First-principles data

At the DFT (r2SCAN) level, the ordered FeSe₁.₅S₀.₅ (100) surface (space group Pm, #6) (top layer Se, then Fe) shows an average surface energy of 1.37 J/m² and a tensile surface stress averaged over both faces and all in-plane directions of 1.6 N/m.